DFT results

## H_ad–Mn_W complex, free-standing 2H-phase WSe2 single layer
DFT-HSE06 results
most stable charge state for EF at midgap: 0.00 e
highest accessible stable charge state q: 1 e
lowest thermodynamically stable charge state: -1 e